DFT results

orthorhombic Al4InN5 [Cmc21] / DFT-r2SCAN / shear modulus: 113 GPa / Young's modulus: 283 GPa